{"formula": "Ba2PaVO6", "sg": "Fm-3m", "case": "(001) surface", "xc": "r²SCAN", "remark": "may be polar", "E_surf [J/m2]": 1.05}
{"formula": "BaB5O4(101)", "sg": "#31", "xc": "r²SCAN", "remark": "may be polar", "E_surf [J/m2]": 1.57}